First-principles data

rearranged form of amorphous InGaZnO4 with OH, recoil ejection of OH from the surface, kick along the outward normal to the group OH as a whole, which has 2 O-Zn bonds to the surface and whose O lies 0.61 Å below the highest atom, 1.16 nm² cell at 0 K, one trajectory after a recoil of 5.342 eV / r2SCAN molecular dynamics (remark: a learned potential made the glass) / maximum restoring force on OH 2.93 eV/Å / distance risen by the OH when the restoring force peaks 0.71 Å / angle of departure from the surface normal as the recoiling OH comes clear 13 ° / in-plane centre-of-mass kinetic energy of the OH group as it comes free 0.02 eV / internal kinetic energy of OH at the moment of escape 0.02 eV / slab KE as the OH fragment clears the surface 0.16 eV